First-principles data

AM05 run on beta-CoAl, pressurized to 5 GPa finished: computed electronic band gap = 0.00 eV [measured: CoAl (Pm-3m) at ambient pressure: band gap = 0 eV (metallic, no gap)]
r2SCAN0 run on MgAl₂SiO₆ [P3̄m1, trigonal], (0001)-plane biaxial strain: +3%, cell clamped out of plane finished: computed electronic band gap = 3.40 eV